First-principles data

Within harmonic transition-state theory on RPBE//rev-vdW-DF2, the loss of one H atom from adsorbed CHCCCH to the Mo(321) surface, leaving CHCCC* and H* is found to have a log10 of the forward rate constant in s⁻¹ (200 °C) of 5.2, a log10 of the forward rate constant in s⁻¹ (300 °C) of 6.6, a log10 of the forward rate constant in s⁻¹ (400 °C) of 7.6, a log10 of the backward rate constant in s⁻¹ (300 °C, per site at unit coverages) of 4.1 and a log10 of the reaction probability per collision from the gas (300 °C) of 0.0.
the reaction (Cp)* → cyclo[CCHCHCHCH]* + H* on Al-terminated γ-TiAl(110) was studied in harmonic transition-state theory on rev-vdW-DF2 (remark: this method missed its lab check on barriers), where its log10 of the forward rate constant in s⁻¹ (200 °C) equals 3.3, its log10 of the forward rate constant in s⁻¹ (300 °C) equals 4.9, its log10 of the forward rate constant in s⁻¹ (400 °C) equals 6.0 and its log10 of the backward rate constant in s⁻¹ (300 °C, per site at unit coverages) equals 3.9.
the elementary step AlHCl₂* → AlCl₂* + H* at the Al/Ni-terminated (110) surface of NiAl was studied in harmonic transition-state theory on RPBE//rev-vdW-DF2, where its log10 of the forward rate constant in s⁻¹ (200 °C) equals 13.0, its log10 of the forward rate constant in s⁻¹ (300 °C) equals 13.0, its log10 of the forward rate constant in s⁻¹ (400 °C) equals 13.1, its log10 of the backward rate constant in s⁻¹ (300 °C, per site at unit coverages) equals 11.5 and its log10 of the reaction probability per collision from the gas (300 °C) equals 0.0.
Within harmonic transition-state theory on optB88-vdW//rev-vdW-DF2, the reaction H2O* + O* → 2 OH* on N-terminated ε-TaN(10-11) (remark: the same calculation in rev-vdW-DF2 missed its lab check on barriers) is found to have a log10 of the forward rate constant in s⁻¹ (200 °C, per site at unit coverages) of 9.2, a log10 of the forward rate constant in s⁻¹ (300 °C, per site at unit coverages) of 9.8, a log10 of the forward rate constant in s⁻¹ (400 °C, per site at unit coverages) of 10.1 and a log10 of the backward rate constant in s⁻¹ (300 °C, per site at unit coverages) of 4.2.
the reaction Ir(C2H4)(Cp)* → Ir(Cp)* + C2H4* on Si-terminated IrSi(011) (axes b < a < c) was studied in harmonic transition-state theory on r2SCAN+rVV10//rev-vdW-DF2 (remark: the same calculation in rev-vdW-DF2 missed its lab check on barriers), where its log10 of the forward rate constant in s⁻¹ (200 °C) equals 7.1, its log10 of the forward rate constant in s⁻¹ (300 °C) equals 8.0, its log10 of the forward rate constant in s⁻¹ (400 °C) equals 8.7 and its log10 of the backward rate constant in s⁻¹ (300 °C, per site at unit coverages) equals -2.1.
cyclo[CH(SiH₂)CHCHCHCH](ads) → cyclo[CH(SiH)CHCHCHCH](ads) + H(ads) over Si-terminated NiSi₂ (111) was studied in harmonic transition-state theory on rev-vdW-DF2 (remark: this method missed its lab check on barriers; the saddle has no imaginary mode on a rigid slab; the barrier may be too low, as DFT didn't follow the whole path), where its log10 of the forward rate constant in s⁻¹ (200 °C) equals 3.5, its log10 of the forward rate constant in s⁻¹ (300 °C) equals 5.1, its log10 of the forward rate constant in s⁻¹ (400 °C) equals 6.2 and its log10 of the backward rate constant in s⁻¹ (300 °C, per site at unit coverages) equals 5.2.
the reaction CHNC* → CH* + CN* on Ni-terminated δ-Ni₂Si(100) (axes b < a < c) was studied in harmonic transition-state theory on RPBE//rev-vdW-DF2, where its log10 of the forward rate constant in s⁻¹ (200 °C) equals 4.3, its log10 of the forward rate constant in s⁻¹ (300 °C) equals 5.8, its log10 of the forward rate constant in s⁻¹ (400 °C) equals 6.9 and its log10 of the backward rate constant in s⁻¹ (300 °C, per site at unit coverages) equals 1.7.
Within harmonic transition-state theory on RPBE//rev-vdW-DF2, the reaction Ru(dmbd)* → Ru(CH3C(CH)C(CH2)CH3)* + H* on Ru(10-11) (dmbd: 2,3-dimethylbutadiene) is found to have a log10 of the forward rate constant in s⁻¹ (200 °C) of 7.6, a log10 of the forward rate constant in s⁻¹ (300 °C) of 8.5, a log10 of the forward rate constant in s⁻¹ (400 °C) of 9.2 and a log10 of the backward rate constant in s⁻¹ (300 °C, per site at unit coverages) of 4.9.
the cleavage of one H atom from adsorbed SiH₃CH₃ to form SiH₂CH₃* and H* on the Sc/Si termination of ScSi(010) (axes chosen so that c < a < b) was studied in harmonic transition-state theory on RPBE//rev-vdW-DF2, where its log10 of the forward rate constant in s⁻¹ (200 °C) equals 11.1, its log10 of the forward rate constant in s⁻¹ (300 °C) equals 11.4, its log10 of the forward rate constant in s⁻¹ (400 °C) equals 11.6 and its log10 of the reaction probability per collision from the gas (300 °C) equals -0.6.
CH₂NCH* → CH₂NC* + H* on the Mo/N-terminated β-Mo₂N(001) surface was studied in harmonic transition-state theory on r2SCAN+rVV10//rev-vdW-DF2 (remark: the same calculation in rev-vdW-DF2 missed its lab check on barriers; the program warned about an electronic state), where its log10 of the forward rate constant in s⁻¹ (200 °C) equals 8.2, its log10 of the forward rate constant in s⁻¹ (300 °C) equals 9.1, its log10 of the forward rate constant in s⁻¹ (400 °C) equals 9.7 and its log10 of the backward rate constant in s⁻¹ (300 °C, per site at unit coverages) equals 9.1.
Within harmonic transition-state theory on rev-vdW-DF2, the reaction SiCl2OC(CH3)(CHC(CH3)(O))* → SiClOC(CH3)(CHC(CH3)(O))* + Cl* on Ni/Si-terminated NiSi(111) (remark: this method missed its lab check on barriers; the surface itself rearranges) is found to have a log10 of the forward rate constant in s⁻¹ (200 °C) of 5.9, a log10 of the forward rate constant in s⁻¹ (300 °C) of 7.1, a log10 of the forward rate constant in s⁻¹ (400 °C) of 7.9 and a log10 of the backward rate constant in s⁻¹ (300 °C, per site at unit coverages) of 5.2.
surface decomposition of CHNH* to HCN* + H* on the Al termination of Al₃Ta(110) was studied in harmonic transition-state theory on r2SCAN+rVV10//rev-vdW-DF2 (remark: the same calculation in rev-vdW-DF2 missed its lab check on barriers), where its log10 of the forward rate constant in s⁻¹ (200 °C) equals -1.9, its log10 of the forward rate constant in s⁻¹ (300 °C) equals 0.7, its log10 of the forward rate constant in s⁻¹ (400 °C) equals 2.5 and its log10 of the backward rate constant in s⁻¹ (300 °C, per site at unit coverages) equals 4.5.
the reaction Al(C2H5)(acac)* → Al(acac)* + C2H5* on Al/Ir-terminated IrAl(110) (acac: acetylacetonate) was studied in harmonic transition-state theory on optB88-vdW//rev-vdW-DF2 (remark: the same calculation in rev-vdW-DF2 missed its lab check on barriers), where its log10 of the forward rate constant in s⁻¹ (200 °C) equals 5.5, its log10 of the forward rate constant in s⁻¹ (300 °C) equals 7.2, its log10 of the forward rate constant in s⁻¹ (400 °C) equals 8.4 and its log10 of the backward rate constant in s⁻¹ (300 °C, per site at unit coverages) equals 6.2.
Within harmonic transition-state theory on rev-vdW-DF2, the reaction SiClF2* → SiF2* + Cl* on Si-terminated CoSi2(111) (remark: this method missed its lab check on barriers) is found to have a log10 of the forward rate constant in s⁻¹ (200 °C) of 8.1, a log10 of the forward rate constant in s⁻¹ (300 °C) of 8.9, a log10 of the forward rate constant in s⁻¹ (400 °C) of 9.5 and a log10 of the backward rate constant in s⁻¹ (300 °C, per site at unit coverages) of 11.0.
chlorine transfer from adsorbed SiCl₃N(C(CH₃)(NCH₃))(CH₃) to the Ru/Si-terminated CsCl-type RuSi(110) surface leaving adsorbed SiCl₂N(C(CH₃)(NCH₃))(CH₃) was studied in harmonic transition-state theory on optB88-vdW//rev-vdW-DF2 (remark: the same calculation in rev-vdW-DF2 missed its lab check on barriers; an adsorbed state has a lower form, perhaps behind a barrier; a lower, chelated state may have been missed), where its log10 of the forward rate constant in s⁻¹ (200 °C) equals 4.9, its log10 of the forward rate constant in s⁻¹ (300 °C) equals 6.1 and its log10 of the forward rate constant in s⁻¹ (400 °C) equals 7.0.
the reaction SiBr* → Br* + Si* on Si-terminated TaSi2(10-12) was studied in harmonic transition-state theory on optB88-vdW//rev-vdW-DF2 (remark: the same calculation in rev-vdW-DF2 missed its lab check on barriers; the saddle has no imaginary mode on a rigid slab; an earlier saddle may be higher), where its log10 of the forward rate constant in s⁻¹ (200 °C) equals 6.9, its log10 of the forward rate constant in s⁻¹ (300 °C) equals 7.8, its log10 of the forward rate constant in s⁻¹ (400 °C) equals 8.5 and its log10 of the backward rate constant in s⁻¹ (300 °C, per site at unit coverages) equals 6.2.